With r2SCAN, we obtain for Na3Cu3OTe2 (P31m) a density ρ of 4.80 g/cm³, an energy relative to competing phases of 177 meV per atom and an atomization energy per atom of 3.12 eV per atom.

Calculations on TaO2(CNO) (C2) with r²SCAN+rVV10 yield a magnetic moment of 0.00 μ_B/atom.

Calculations on CuSeCN (P63mc) with r²SCAN+D4 yield a density ρ of 3.64 g/cm³ and an energy relative to competing phases of 366 meV per atom.

With r2SCAN, we obtain for Na2MgSiS4 (I-42m) a cell volume per atom of 20.2 Å^3/atom.